wurtzite BeO (space group #186), diffusion of the Cd_{Be}-V_{Be} complex, path: the lowest for long-range travel within one plane, charge -2 by HSE (remark: not checked against measurements) => migration barrier 2.10 eV
diffusion of the pair of substitutional Al and a vacancy on Ta sites along the (11-21) twin boundary in WC-type TaN by GGA-PBEsol (remark: not checked against measurements) => ΔEm ([11̄00]) 3.01 eV, ΔEm ([112̄6̄]) 3.01 eV
θ-Al₂O₃, zinc interstitial migration, path: the lowest for long-range travel along one line, charge 0 by GGA-PBEsol (remark: not checked against measurements) => migration barrier 0.49 eV
diffusion of the pair of substitutional Cl and a vacancy on Al sites along the Σ3 (112)[1-10] symmetric tilt grain boundary in CsCl-type RhAl by GGA-PBEsol (remark: not checked against measurements) => ΔEm ([11̄0]) 2.76 eV, ΔEm ([111̄]) 3.41 eV, minimum migration barrier over directions, relative to the bulk value 0.61 eV, migration barrier in the easiest direction minus the bulk's, plus the segregation energy -0.53 eV
orthorhombic RhSi (space group #62), nickel interstitial migration, axes b < a < c by optB86b-vdW on r2SCAN geometries (remark: not checked against measurements) => migration barrier Em (∥ [010]) 1.64 eV, Em (3D) 2.50 eV, highest saddle-point energy along the Ni diffusion path relative to bulk Ni 2.81 eV
orthorhombic TiSi₂ (space group #63), nickel interstitial migration, axes a < c < b by RPBE on r2SCAN geometries (remark: not checked against measurements) => migration barrier within the (010) plane 3.03 eV, upper-bound activation energy for migration in three dimensions 3.39 eV, highest saddle-point energy along the Ni diffusion path relative to bulk Ni 3.03 eV